{"formula": "amorphous In-Ga-Zn oxide (In:Ga:Zn = 3:1:1)", "case": "Ga atom (bonded to 5 O; to 4 O without the defect; 3.27 Å from the defect) at an O vacancy with one H 3.9 Å away (charge -1; as H on metal; the missing O was bonded to 2 In and 1 Zn; the metals nearest to the vacant site are Ga at 1.1 Å, Zn at 1.8 Å, Zn at 2.0 Å, In at 3.3 Å and Zn at 3.4 Å)", "xc": "DFT-r2SCAN", "remark": "such values missed their lab check; a learned potential made the glass; it may ionize in a larger cell; metals trap two of the electrons, and in HSE06 such forms are almost never as stable as charge +1", "C_Q (e²qQ/h) of ⁷¹Ga [MHz]": 24.7, "electric-field-gradient (EFG) asymmetry η": 0.09}
{"formula": "a-InGaZnO (In:Ga:Zn = 1:4:1)", "case": "Ga atom (bonded to 4 O at 1.82 to 1.87 Å) (the higher in coupling of 2 such), defect-free, quenched sample 8", "xc": "HSE06 on r2SCAN geometries", "remark": "such values missed their lab check; a learned potential made the glass", "C_Q (e²qQ/h) of ⁷¹Ga [MHz]": 13.9}
{"formula": "amorphous In-Ga oxide (In:Ga = 1:5)", "case": "Ga atom (with a share of the trapped electrons; neighbours O at 1.86, 1.88 and 1.92 Å; nearest metal Ga at 2.59 Å; 1.59 Å from the defect) at an O vacancy (charge 0; the missing O was bonded to 3 Ga; nearest metals Ga at 1.4 Å, Ga at 1.6 Å, Ga at 2.8 Å, Ga at 3.2 Å and Ga at 3.4 Å)", "xc": "HSE06 on r2SCAN geometries", "remark": "such values missed their lab check; a learned potential made the glass; the sign means little, as η is near 1", "C_Q (e²qQ/h) of ⁷¹Ga [MHz]": 11.4, "electric-field-gradient (EFG) asymmetry η": 0.80}
{"formula": "amorphous In-Ga-Zn oxide (In:Ga:Zn = 2:1:2)", "case": "Ga atom (bonded to 4 O at 1.80 to 1.89 Å), defect-free, quenched sample 7", "xc": "DFT-r2SCAN", "remark": "such values missed their lab check; a learned potential made the glass", "C_Q (e²qQ/h) of ⁷¹Ga [MHz]": 15.2, "electric-field-gradient (EFG) asymmetry η": 0.10}
{"formula": "non-crystalline Ga-Zn oxide of metal composition Ga:Zn = 1:2", "case": "Ga atom (bonded to 4 O at 1.81 to 1.98 Å), defect-free, quenched sample 7", "xc": "DFT-r2SCAN", "remark": "such values missed their lab check; a learned potential made the glass", "C_Q (e²qQ/h) of ⁷¹Ga [MHz]": 23.2, "electric-field-gradient (EFG) asymmetry η": 0.48}
{"formula": "non-crystalline In-Ga oxide of metal composition In:Ga = 1:2", "case": "Ga atom (bonded to 4 O; 3.08 Å from the defect) at an O vacancy holding one H (charge -1; as H on metal; the missing O was bonded to 1 In and 2 Ga; nearest metals Ga at 1.6 Å, In at 1.7 Å, Ga at 2.1 Å, Ga at 3.2 Å and Ga at 3.8 Å)", "xc": "DFT-r2SCAN", "remark": "such values missed their lab check; a learned potential made the glass; metals trap two of the electrons, and in HSE06 such forms are almost never as stable as charge +1", "C_Q (e²qQ/h) of ⁷¹Ga [MHz]": 18.6, "electric-field-gradient (EFG) asymmetry η": 0.86}
{"formula": "non-crystalline Ga-Zn oxide of metal composition Ga:Zn = 1:1", "case": "Ga atom (with a share of the trapped electrons; neighbours O at 1.87, 1.90 and 1.93 Å; nearest metal Zn at 2.43 Å; 4.28 Å from the defect) at an O vacancy holding one H (charge -1; as H on metal; the missing O was bonded to 1 Ga and 3 Zn; nearest metals Zn at 1.7 Å, Zn at 1.9 Å, Ga at 2.2 Å, Zn at 2.6 Å and Ga at 3.2 Å)", "xc": "HSE06 on r2SCAN geometries", "remark": "such values missed their lab check; a learned potential made the glass; metals trap two of the electrons", "C_Q (e²qQ/h) of ⁷¹Ga [MHz]": -24.1, "electric-field-gradient (EFG) asymmetry η": 0.49}
{"formula": "amorphous In-Ga-Zn oxide (In:Ga:Zn = 2:1:3)", "case": "Ga atom (bonded to 4 O; 2.90 Å from the defect) at an O vacancy holding two H (charge +2; as one H on metal and a hydroxyl; the missing O was bonded to 3 In and 1 Zn; nearest metals In at 2.1 Å, In at 2.1 Å, Zn at 2.5 Å, In at 2.6 Å and Zn at 3.2 Å)", "xc": "LAK on r2SCAN geometries", "remark": "such values missed their lab check; a learned potential made the glass", "C_Q (e²qQ/h) of ⁷¹Ga [MHz]": 16.0}
{"formula": "amorphous In-Ga-Zn oxide (In:Ga:Zn = 3:2:1)", "case": "Ga atom (with a share of the trapped electrons; neighbours O at 1.86, 1.93 and 2.14 Å; nearest metal Zn at 2.33 Å; 1.82 Å from the defect) at an O vacancy holding one H (charge -1; as H on metal; the missing O was bonded to 1 In, 1 Ga and 2 Zn; nearest metals Ga at 1.8 Å, Zn at 1.8 Å, In at 2.4 Å, Zn at 2.4 Å and Ga at 2.6 Å)", "xc": "DFT-r2SCAN", "remark": "such values missed their lab check; a learned potential made the glass; it may ionize in a larger cell; metals trap two of the electrons, and in HSE06 such forms are almost never as stable as charge +1; the sign means little, as η is near 1", "C_Q (e²qQ/h) of ⁷¹Ga [MHz]": 34.9, "electric-field-gradient (EFG) asymmetry η": 0.87}
{"formula": "non-crystalline Ga-Zn oxide of metal composition Ga:Zn = 5:1", "case": "Ga atom (bonded to 5 O at 1.89 to 2.00 Å), defect-free, quenched sample 6", "xc": "DFT-r2SCAN", "remark": "such values missed their lab check; a learned potential made the glass", "C_Q (e²qQ/h) of ⁷¹Ga [MHz]": 12.1, "electric-field-gradient (EFG) asymmetry η": 0.52}
{"formula": "non-crystalline Ga2O3", "case": "Ga atom (bonded to 4 O at 1.79 to 1.88 Å), defect-free, quenched sample 5", "xc": "HSE06 on r2SCAN geometries", "remark": "such values missed their lab check; a learned potential made the glass; the sign means little, as η is near 1", "C_Q (e²qQ/h) of ⁷¹Ga [MHz]": -22.2}
{"formula": "a-InGaZnO (In:Ga:Zn = 1:2:1)", "case": "Ga atom (neighbours O at 1.84, 1.86, 1.94, 2.11 and 2.17 Å; nearest metal Ga at 2.87 Å; 3.05 Å from the defect) at an O vacancy (charge +2; the missing O was bonded to 1 In and 2 Ga; nearest metals In at 2.4 Å, Ga at 2.4 Å, Zn at 2.7 Å, Zn at 2.8 Å and Zn at 3.0 Å)", "xc": "HSE06 on r2SCAN geometries", "remark": "such values missed their lab check; a learned potential made the glass", "C_Q (e²qQ/h) of ⁷¹Ga [MHz]": 18.2, "electric-field-gradient (EFG) asymmetry η": 0.29}
{"formula": "amorphous InGaZnO4 quenched at 3 K/ps", "case": "Ga atom (bonded to 4 O and 1 H; to 4 O without the defect; 1.74 Å from the defect) at interstitial H (charge -1; as H on metal; nearest metals Zn at 1.6 Å, Ga at 1.7 Å, Zn at 3.0 Å, Ga at 3.2 Å and In at 3.3 Å)", "xc": "HSE06 on r2SCAN geometries", "remark": "such values missed their lab check; a learned potential made the glass; usually not the lowest form at this charge; the sign means little, as η is near 1", "C_Q (e²qQ/h) of ⁷¹Ga [MHz]": -13.8}
{"formula": "amorphous In-Ga-Zn oxide (In:Ga:Zn = 1:1:2)", "case": "Ga atom (bonded to 4 O; 3.92 Å from the defect) at an O vacancy with one H 3.7 Å away (charge -1; as H on metal; the missing O was bonded to 2 Ga and 1 Zn; the metals nearest to the vacant site are Zn at 1.4 Å, In at 1.9 Å, Zn at 2.3 Å, Ga at 3.0 Å and Zn at 3.3 Å)", "xc": "DFT-r2SCAN", "remark": "such values missed their lab check; a learned potential made the glass; metals trap two of the electrons, and in HSE06 such forms are almost never as stable as charge +1", "C_Q (e²qQ/h) of ⁷¹Ga [MHz]": 16.0, "electric-field-gradient (EFG) asymmetry η": 0.46}
{"formula": "a-InGaZnO (In:Ga:Zn = 2:3:1)", "case": "Ga atom (bonded to 4 O; 3.45 Å from the defect) at interstitial H (charge -1; as H on metal; nearest metals In at 2.0 Å, In at 2.0 Å, Ga at 2.6 Å, Zn at 3.2 Å and In at 3.3 Å)", "xc": "LAK on r2SCAN geometries", "remark": "such values missed their lab check; a learned potential made the glass; usually not the lowest form at this charge", "C_Q (e²qQ/h) of ⁷¹Ga [MHz]": 9.7}
{"formula": "amorphous Ga-Zn oxide (Ga:Zn = 2:1)", "case": "Ga atom (bonded to 4 O; 3.76 Å from the defect) at interstitial H (charge +1; as a hydroxyl; nearest metals Ga at 2.3 Å, Ga at 2.4 Å, Ga at 2.6 Å, Ga at 3.3 Å and Ga at 3.3 Å)", "xc": "HSE06 on r2SCAN geometries", "remark": "such values missed their lab check; a learned potential made the glass; the sign means little, as η is near 1", "C_Q (e²qQ/h) of ⁷¹Ga [MHz]": -17.5}
{"formula": "a-InGaZnO (In:Ga:Zn = 1:3:6)", "case": "Ga atom (bonded to 4 O at 1.80 to 1.87 Å), defect-free, quenched sample 6", "xc": "HSE06 on r2SCAN geometries", "remark": "such values missed their lab check; a learned potential made the glass", "C_Q (e²qQ/h) of ⁷¹Ga [MHz]": 19.5}
{"formula": "a-InGaZnO (In:Ga:Zn = 2:1:1)", "case": "Ga atom (bonded to 5 O; 2.67 Å from the defect) at interstitial H (charge -1; as a hydroxyl; nearest metals Zn at 2.6 Å, Ga at 2.7 Å, In at 2.7 Å, In at 2.7 Å and Zn at 3.1 Å)", "xc": "DFT-r2SCAN", "remark": "such values missed their lab check; a learned potential made the glass; it may ionize in a larger cell; metals trap two of the electrons, and in HSE06 such forms are almost never as stable as charge +1", "C_Q (e²qQ/h) of ⁷¹Ga [MHz]": 14.6, "electric-field-gradient (EFG) asymmetry η": 0.45}
{"formula": "amorphous In-Ga-Zn oxide (In:Ga:Zn = 10:1:1)", "case": "Ga atom (neighbours O at 1.80, 1.82, 1.84 and 1.94 Å; nearest metal In at 3.01 Å; 2.23 Å from the defect) at an O vacancy (charge +2; the missing O was bonded to 3 In and 1 Ga; nearest metals Ga at 2.2 Å, In at 2.3 Å, In at 2.8 Å and Ga at 3.9 Å)", "xc": "DFT-r2SCAN", "remark": "such values missed their lab check; a learned potential made the glass; includes a lasting rearrangement of the glass", "C_Q (e²qQ/h) of ⁷¹Ga [MHz]": 25.9, "electric-field-gradient (EFG) asymmetry η": 0.54}
{"formula": "a-InGaZnO (In:Ga:Zn = 4:1:1)", "case": "Ga atom (bonded to 4 O; 3.95 Å from the defect) at an O vacancy (charge 0; the missing O was bonded to 2 In, 1 Ga and 1 Zn; nearest metals Zn at 1.7 Å, Ga at 2.0 Å, In at 2.4 Å, In at 2.6 Å and Ga at 3.2 Å)", "xc": "LAK on r2SCAN geometries", "remark": "such values missed their lab check; a learned potential made the glass", "C_Q (e²qQ/h) of ⁷¹Ga [MHz]": 8.9}